Crystal & Space group & System & Theory & Remark & Surface energy per unit area [J/m^2] \\
\hline
rhombohedral Sc$_2$Pd$_3$Sn$_2$(11$\bar{2}$0) surface & R3m, rhombohedral & 6.8 Å film & HISS & doubtful: it includes the strain energy of another functional's geometry & 1.33 \\
ZrPt6Zn5 & Cmmm & (010) surface, 12.0 Å film & DFT-PBEsol & - & 1.86 \\
orthorhombic K$_3$NbSe$_2$Te$_2$(110) surface & Fmm2, orthorhombic & 8.1 Å film & r2SCAN+D3(BJ) & - & 0.29 \\
cubic Mn$_2$IrSi(110) surface & F$\bar{4}$3m, cubic & 4.1 Å film & SevenNet-l3i5 (machine-learned potential) & - & 1.84 \\
rhombohedral Mn$_3$Co$_3$Si$_2$(11$\bar{2}$0) surface & R3m, rhombohedral & 7.9 Å film & DFT-PBEsol & doubtful: the cells may be in different spin or electronic states, so their differences needn't come from the stated change & 2.48 \\
trigonal Te(0001) surface & P3$_1$21, trigonal & 7.9 Å film & DFT (LDA) & - & 0.85 \\
Cd4ZnTe5 & Cm & (010) surface, 6.8 Å film & r2SCAN+SOC & doubtful: it includes the strain energy of another functional's geometry & 0.29 \\
K2NiF4-type Ba$_2$SnO$_4$(100) surface & - & 4.2 Å film & MS1 & doubtful: it includes the strain energy of another functional's geometry & 0.73 \\